Simulation summary

amorphous indium gallium zinc oxide with an atomic ratio of In:Ga:Zn = 2:3:1, In atom (neighbours O at 2.01, 2.07, 2.07, 2.24 and 2.44 Å; nearest metal Ga at 3.05 Å; 2.74 Å from the defect) at interstitial H (charge +1; as a hydroxyl; nearest metals Zn at 2.5 Å, Ga at 2.6 Å, In at 2.6 Å, In at 2.7 Å and In at 2.7 Å) by DFT (r2SCAN) (remark: not checked against measurements; a learned potential made the glass; without the cell's charged background, about 0.2 eV higher per unit of positive charge; with the core hole its sign may differ) → initial-state In 1s binding-energy shift (relative to its element's mean in the defect-free film) 0.18 eV, initial-state In 1s binding-energy shift (relative to the same atom without the defect) 0.45 eV
hydroxylated monoclinic HfO2(001), with 7.6 bridging OH per nm², band of the Hf-Cl stretch of Cl bonded to two Hf (one mode per cell) at the reacting site after the step O-H* + HfCl4 → O-HfCl3* + HCl, 1.1 nm² cell by rev-vdW-DF2 (remark: such values missed their lab check in r2SCAN+rVV10; the product may have lower forms; less sure, as it couples to atoms that were held) → harmonic wavenumber 314 cm-1
one selenium atom on suspended defect-free monolayer 1H-MoS₂ by transition-state theory on HSE06-D3(BJ) on r2SCAN+rVV10 geometries (remark: not checked against measurements; bonds of the sheet break open; the guest pulls one of the sheet's atoms from its place; the atom probably desorbs more easily than it passes; rough, by a factor of ten or more; no tunnelling) → log10 of the rate of crossing the barrier through the sheet in s⁻¹ (from where it lands, 25 °C) -104.7, log10 of the rate of crossing the barrier through the sheet in s⁻¹ (from where it lands, 400 °C) -40.0
amorphous indium gallium zinc oxide with an atomic ratio of In:Ga:Zn = 1:3:6, Ga atom (bonded to 4 O; 3.13 Å from the defect) at interstitial H (charge +1; as a hydroxyl; nearest metals Zn at 2.5 Å, Zn at 2.5 Å, Zn at 2.6 Å, Ga at 3.1 Å and In at 3.6 Å) by LAK on r2SCAN geometries (remark: such values missed their lab check; a learned potential made the glass; includes a lasting rearrangement of the glass) → quadrupole coupling C_Q of ⁷¹Ga 21.3 MHz